formula  symmetry  case  method  result
β-strontium disilicide  I4_1/amd  under biaxial strain of +3% in the (110) plane, other dimensions fixed  PET-OMat-S (machine-learned potential)  energy relative to the unstrained cell 18.05 meV/atom; mean in-plane stress, positive in tension 3.925 GPa
ZnHgSSe  Pmm2  -3% biaxial strain in the (001) plane  revPBE  energy relative to the unstrained cell 8.721 meV/atom; mean in-plane stress, positive in tension -1.805 GPa
tetragonal HfZrSi2O8  I-4m2  +3% strain along the [001] axis, no transverse cell relaxation  PBE  energy relative to the unstrained cell 12.31 meV/atom; uniaxial stress, positive in tension 11.81 GPa
Bi4AsO4I  C2/m  +2.25% uniaxial strain along [100]  PBEsol+D3(BJ)  energy relative to the unstrained cell 2.870 meV/atom; uniaxial stress, positive in tension 2.104 GPa
orthorhombic TaNbAsP  Pmm2  biaxial ε∥ = -0.75%, (001) plane  MACE-MPA-0 (machine-learned potential)  energy relative to the unstrained cell 2.281 meV/atom; mean in-plane stress, positive in tension -2.971 GPa
Li2CoGeO4  P2/m  +2% uniaxial strain along [010]  PET-OMat-S (machine-learned potential)  energy relative to the unstrained cell 2.611 meV/atom; uniaxial stress, positive in tension 4.495 GPa
trigonal Sn2GeSeTe2  P3m1  applied [1-100]–[0001] shear of +3%  PBE  energy relative to the unstrained cell 1.882 meV/atom; shear stress 0.678 GPa
trigonal Cd5ZnS3Se3  P3m1  under biaxial strain of +1% in the (0001) plane, other dimensions fixed  PBE+D4  energy relative to the unstrained cell 1.884 meV/atom; mean in-plane stress, positive in tension 1.120 GPa